First-principles data

We ran r2SCAN on the monoclinic Co2PtNi3Al6 (1 0 0) surface (P2/m) (18.3 Å thick layer) and found that its E_vac − EF is 4.75 eV.

We ran optB88-vdW on a zirconium-on-strontium substitution in tetragonal SrPdSn3 (I4mm) (1 of 5 replaced) and found that its electronic DOS in a window of about ±0.4 eV centered on the Fermi energy is 0.400 states/eV per atom.

When the (010) surface of NbMo4 (Fmmm) (6.7 Å film) is calculated with PBEsol, the E_vac − EF is 4.74 eV.

When a gallium-on-tin substitution (next to 6 S) in triclinic NbSn2S5Se (P1) (1 of 8 replaced) is calculated with optB88-vdW, the electronic DOS in a window of about ±0.4 eV centered on the Fermi energy is 0.233 states/eV per atom.

When S substituting for Te in Sn3Te (P4/mmm) (1 in 8) is calculated with PBEsol, the substitutional energy is -0.26 eV.

When the monoclinic ordered Sn0.5Ge0.5 (1 0 0) surface (P2_1) (12.6 Å thick hydrogen-passivated film) is calculated with PBEsol, the ionization potential is 4.77 eV.

When the tetragonal YFe4Si2 (1 0 0) surface (P4_2/mnm) (3.5 Å thick layer) is calculated with PBEsol, the surface energy σ is 2.49 J/m2.

We ran PBEsol on the tetragonal V2MoPd (1 1 0) surface (P4/mmm) (4.3 Å thick layer) and found that its E_vac − EF is 4.53 eV.